Computed values

We ran DFT-r2SCAN on a neutral native rhenium interstitial (Re_i) in Mo1 Re3 S4 Te4 (space group #160) (48-atom cell) and found that its electronic density of states near the Fermi level (within about 0.4 eV) is 0.194 states/eV per atom. We ran DFT-PBE on a nitrogen-on-oxygen substitution (N_O) in Fe1 O6 Ru1 Sr2 (space group #225) (8.33% N) (remark: not the ground state; doubtful) and found that its electronic density of states near the Fermi level (within about 0.4 eV) is 0.357 states/eV per atom, its spin polarisation near the Fermi level is 26.20 %, its net magnetic moment of the simulation cell (spin only) is 8.941 Bohr magnetons and its maximum site-projected spin moment is 3.649 Bohr magnetons. When C3 N1 Ti4 (space group #221) is calculated with LAK, the electronic density of states near the Fermi level (within about 0.4 eV) is 0.220 states/eV per atom. We ran TPSS on Au1 W3 (space group #225) and found that its electronic density of states near the Fermi level (within about 0.4 eV) is 1.017 states/eV per atom. We ran DFT-r2SCAN on theta-CuGa2 (space group P4/mmm) and found that its electronic density of states near the Fermi level (within about 0.4 eV) is 0.238 states/eV per atom. When the neutral phosphorus vacancy (V_P) in Fe1 Li1 P1 (space group #129) (24-atom cell) is calculated with DFT-PBE, the electronic density of states near the Fermi level (within about 0.4 eV) is 0.501 states/eV per atom, the spin polarisation near the Fermi level is -27.75 %, the net magnetic moment of the simulation cell (spin only) is 5.571 Bohr magnetons and the maximum site-projected spin moment is 1.651 Bohr magnetons. We ran DFT-PBE on a phosphorus-on-germanium substitution (P_Ge) in Ge2 Pb1 Sn1 (space group #115) (25% P) and found that its electronic density of states near the Fermi level (within about 0.4 eV) is 0.293 states/eV per atom. We ran DFT-r2SCAN on C3 Ge2 Si4 Sn1 (space group #156) and found that its electronic density of states near the Fermi level (within about 0.4 eV) is 0.147 states/eV per atom. When WC-type niobium mononitride is calculated with AM05, the electronic density of states near the Fermi level (within about 0.4 eV) is 0.128 states/eV per atom. We ran DFT-r2SCAN on B16 Cr1 Mo2 W1 (space group #2) and found that its electronic density of states near the Fermi level (within about 0.4 eV) is 0.102 states/eV per atom. When a sulfur-on-phosphorus substitution (S_P) (9-fold site) in Cu1 P1 Pd1 (space group #189) (11.1% S) is calculated with DFT-r2SCAN, the electronic density of states near the Fermi level (within about 0.4 eV) is 0.398 states/eV per atom. We ran DFT-r2SCAN on the hexagonal close-packed zirconium(10-10) surface (11.0 Å film) and found that its electronic density of states near the Fermi level (within about 0.4 eV) is 1.239 states/eV per atom.